Calculated properties

Calculations on Mg3 S8 Zn5 (Pm) with DFT-LDA yield a formation energy of -1.11 eV per atom.